Sb3SiTi5 (space group No. 193) | r2SCAN meta-GGA | formation energy -0.6 eV/atom
C12LiO11TaTi20 (space group No. 157) | DFT (PBEsol) | formation energy -1.8 eV/atom
Ti8P9 (space group P-3m1), (0001) surface | r2SCAN meta-GGA | work function 5.7 eV
Nd3PbS8Sb4Se4 (space group No. 1), (100) surface plane | r2SCAN+rVV10 | surface energy 0.4 J/m2
ZrGe7O16 (space group C2), (001) surface | r2SCAN meta-GGA | surface energy 1.8 J/m2
rock-salt MgSe | G0W0 from r2SCAN (with r2SCAN's spin-orbit coupling added) | calculated least direct gap by G0W0 with spin-orbit coupling 4.21 eV | calculated excess of the least direct gap over the band gap by G0W0 with spin-orbit coupling 0.79 eV
magnesium gold scandium oxide (MgAuScO3) (space group No. 160) | r2SCAN meta-GGA | calculated band gap 2.4 eV
As8CaCo3O16 (space group No. 117) | r2SCAN+U | bulk modulus 60 GPa
As6K2Si7 (space group No. 12) | r2SCAN+rVV10 | net magnetic moment 0.0 μB/atom
KCo20As6 (space group P-3m1) | r2SCAN meta-GGA | bulk modulus 117 GPa
CuSi2P3 (space group Cc) | HISS | calculated band gap by HISS 1.27 eV | calculated excess of the least direct gap over the band gap by HISS 0.00 eV
Y2OsIr3 (space group R-3m), (02-21) surface | r2SCAN meta-GGA | surface energy 2.1 J/m2